| crystal | theory | remark | hole barrier [eV] |
|---|---|---|---|
| largely disordered NiY/amorphous ZrO2 stack, interfacial oxygen 2 nm⁻² | r²SCAN with HSE06 band edges | a learned potential made the glass; doubtful | 4.40 |